Computed values

At the HSEsol+SOC level, Pb5SO8 in P21/c (+2% biaxial strain in the (001) plane, other dimensions held) shows a theoretical bandgap of 3.2 eV.
According to DFT-r2SCAN, NaBiTi2O6 (bismuth sodium titanate) in C2/c has a theoretical bandgap of 3.6 eV. Experimentally, Na0.5Bi0.5TiO3 (alloy, R3c) has an optical gap of 3.03 eV (ceramic, UV-visible).
According to DFT-r2SCAN, Al1 N2 V3 in P6_3/mmc has a theoretical bandgap of 0.0 eV.
According to HSE06+D3, B2 O9 S2 in C2 (P = 3 GPa) has a theoretical bandgap of 9.4 eV.